Calculated properties

Ag-Cu compound AgCu4 [C2/m, no. 12], (100) plane strained biaxially by +2%
functional: DFT (r2SCAN)
lattice constant a: 9.056 Å
lattice constant b: 2.734 Å
lattice constant c: 6.577 Å
density: 9.413 g/cm³
mean distance to the nearest neighbour: 2.517 Å
shortest distance from Ag to its first shell of neighbours: 2.667 Å